double perovskite Ba2ScNbO6 in Fm-3m by MACE-MPA-0 (machine-learned potential) => formation energy -3.22 eV per atom
SnGe5Si2 in P3m1 by r²SCAN+SOC => formation energy 0.06 eV per atom
La2NiTiO6 in P4/mmm by DFT (LDA) (remark: doubtful: it includes the strain energy of another functional's geometry) => formation energy -3.10 eV per atom
GaB2As2P in Amm2 by rVV10 => formation energy 0.33 eV per atom
Sc2GaAlSe6 in R3 by DFT (LDA) (remark: doubtful: it includes the strain energy of another functional's geometry) => formation energy -1.13 eV per atom
TiNbN2 in P-6m2 by PET-OMAD-S (machine-learned potential) => formation energy -1.63 eV per atom
NbBGe2 in P3m1 by DFT-r2SCAN => formation energy 0.22 eV per atom
BaSrRu2O6 in P4/mmm by DFT-PBE => formation energy -1.76 eV per atom
InAuS3 in C2/c by DFT-r2SCAN (remark: doubtful: it includes the strain energy of another functional's geometry) => formation energy -0.35 eV per atom
ZnSiCl6 in R-3 by WC (remark: doubtful: it includes the strain energy of another functional's geometry) => formation energy -0.98 eV per atom
Ta2VSi6 in C222 by optB86b-vdW (remark: doubtful: it includes the strain energy of another functional's geometry) => formation energy -0.45 eV per atom
Pt3Pd2Ni3Si4 in Pm by MACE-MPA-0 (machine-learned potential) => formation energy -0.59 eV per atom
CrCo2Al in Fm-3m by MACE-MPA-0 (machine-learned potential) => formation energy -0.25 eV per atom
Cs5RbI6 in P2/m by PET-MAD-S 1.6 (machine-learned potential) => formation energy -1.90 eV per atom
GeZrSi2O8 in I-4 by DFT-PBEsol (remark: doubtful: it includes the strain energy of another functional's geometry) => formation energy -2.50 eV per atom
Sn2GeSiO8 in Cmm2 by DFT (LDA) (remark: doubtful: it includes the strain energy of another functional's geometry) => formation energy -2.22 eV per atom
NaBaHfBiO6 in P4/nmm by SevenNet-0 (machine-learned potential) => formation energy -2.26 eV per atom
ScInAl2O6 in P-3m1 by SevenNet-0 (machine-learned potential) => formation energy -2.81 eV per atom
PbSn2 in P2 by PET-MAD-S 1.6 (machine-learned potential) => formation energy 0.12 eV per atom
V2PdNiSi2 in R3m by PET-OMat-S (machine-learned potential) => formation energy -0.04 eV per atom
Ge2TiSnO6 in P4mm by MACE-MPA-0 (machine-learned potential) => formation energy -1.82 eV per atom
C15 HfZn2 in Fd-3m by DFT-PBE => formation energy -0.20 eV per atom
cubic SrSnO3 in Pm-3m by PBE+D3(BJ) (remark: doubtful: it includes the strain energy of another functional's geometry) => formation energy -2.28 eV per atom
Li4Cu3FeF12 in P-1 by PBE+U => formation energy -2.48 eV per atom
Zr6AlSiC4 in P-6m2 by DFT-PBE => formation energy -0.84 eV per atom
Hf2ZrNb2N5 in R-3m by MACE-MPA-0 (machine-learned potential) => formation energy -1.49 eV per atom
Ga3PAsSb in Imm2 by DFT-PBEsol => formation energy -0.23 eV per atom
CdCoO2 in P-4m2 by DFT-PBEsol (remark: not the ground state) => formation energy -0.78 eV per atom
CuZnS2 in Pmc21 by rSCAN (remark: doubtful: it includes the strain energy of another functional's geometry) => formation energy -0.56 eV per atom
Hg7S4Se3 in R3m by TPSS (remark: doubtful: it includes the strain energy of another functional's geometry) => formation energy -0.11 eV per atom
Sc6CoTe2 in P-62m by SevenNet-l3i5 (machine-learned potential) => formation energy -0.68 eV per atom
Ba3ZrNbSnO9 in Amm2 by DFT-PBE => formation energy -2.74 eV per atom